Calculated properties

Task: estimate the LDA result for Al2PSb [R3m].
Answer: calculated smallest valence-to-conduction band gap at the same k-point 0.588 eV

Task: estimate the GW (G₀W₀@PBE) result for rock-salt sodium fluoride (+2% strain along [111], no Poisson relaxation).
Answer: calculated smallest valence-to-conduction band gap at the same k-point 10.42 eV
Measurements on unstrained NaF (Fm-3m) find a band gap of 11.5 eV (approximate).

Task: estimate the MS2 result for α-LiGaO2 [R-3m].
Answer: calculated smallest valence-to-conduction band gap at the same k-point 4.325 eV
In the lab, LiGaO2 (orthorhombic, Pna21) shows a band gap of 5.6 eV.

Q: What does PBEsol give for MgO [Fm-3m] (-2.4% biaxial strain in the (001) plane)?
A: The calculated smallest valence-to-conduction band gap at the same k-point is 4.896 eV.
In the lab, unstrained MgO (Fm-3m) shows a band gap of 7.8 eV (direct).